Computed values

crystal	system	theory	highest occupied level of the slab (before the step, relative to vacuum) [eV]	lowest unoccupied level of the slab (before the step, relative to vacuum) [eV]	change in the cell's outward dipole (at the transition state, from the surface before the step) [e Å]
α-cristobalite SiO2(101) with 4.9 single silanols per nm²	reaction O-Ta(NtBu)(NMe2)2* + NH3 → O-Ta(NtBu)(NH2)(NMe2)* + HNMe2 (co-reactant's ligand exchange; following O-H* + Ta(NtBu)(NMe2)3 → O-Ta(NtBu)(NMe2)2* + HNMe2; the grafted Ta is bonded to one O of the surface), 1.63 nm² cell	r²SCAN+rVV10	-5.35	-1.02	0.19